Calculated properties

Ga2 Ir2 Ni1 Si1 Ti3 in No. 38 was studied in r2SCAN, where its mean distance from Si to its 12 nearest neighbours equals 2.733 Å.